First-principles data

4H-SiC [#186], Gd-for-C substitution, 4H polytype, C k site, charge state +2, 1 unpaired electron, Gd relaxed off-site
functional: r2SCAN + T-matrix
remark: not checked against measurements; the defect's scattering is probably a little low; a charged defect's resonance can depend on the cell's size; leaves out scattering by the defect's spin or reorientation
frequency of the lowest phonon-scattering resonance, sharp or broad, determined from scattering phase shifts: 1.6 THz